Q: What does PBEsol ΔSCF on r²SCAN+rVV10 geometries give for a Pt atom (in C9H15Pt; bonded to 8 C) of the adsorbed product of the step Pt(MeCp)Me3 → C9H15Pt* + H* (Pt(MeCp)Me3 dissociates at a C-H bond of the ring's methyl) on Ir(111)-(2×2) with 0.25 ML of O in fcc sites (coverage 0.98 per nm²) (remark: not checked against measurements; the product may have lower forms; less sure for a transition metal in a compound)?
A: The core-level Pt 4f7/2 binding-energy shift (relative to Pt bonded to 8 C in gaseous Pt(MeCp)Me3, after adding the adsorbate-free surface's work function) is 0.08 eV.